Computed values

copper [No. 225], substitutional Si-Cl pair (both on Cu sites), supercell with 108 lattice sites; PBEsol on rescaled r2SCAN geometries (remark: not checked against measurements; only an order of magnitude, with no vibrational entropy); base-10 logarithm of the mass-action constant for pair formation at 100 °C (dilute solution, concentrations per host atom): 1.5; base-10 logarithm of the mass-action constant for pair formation at 400 °C (dilute solution, concentrations per host atom): 1.2